We ran DFT (r2SCAN) on AlY3O6 (space group Pnnm) and found that its net magnetic moment μ is 0.00 μB per atom.